Li4Ni3Mn3O12 in P-1 by r2SCAN+U → G 64 GPa, elastic modulus (E) 161 GPa